With r2SCAN, we obtain for Ag₅H₂F₁₂ (space group P2₁/c) (remark: the magnetic order is undecided) a largest atom-resolved magnetic moment of 0.53 Bohr magnetons and a spontaneous magnetization of 0.05 T.